DFT results

We ran r²SCAN on hexagonal scandium ruthenium antimonide Sc6RuSb2 in P-62m, no. 189 and found that its density ρ is 5.09 g/cc, its energy above the convex hull of competing phases is 12 meV atom⁻¹, its cohesion energy is 4.71 eV per atom and its D(E_F) is 0.79 per eV per atom. We ran r²SCAN on orthorhombic rhodium iridium arsenide Rh5IrAs3 in Imm2, no. 44 and found that its magnetization M is 0.0 μ_B/atom. We ran r²SCAN on the (211) face of cubic barium lead titanium oxide Ba2PbTiO6 in Fm-3m, no. 225 and found that its valence band maximum below the vacuum level is 5.3 eV. We ran r²SCAN on La2Si2O7 in P-1 and found that its computed smallest direct gap is 5.43 eV.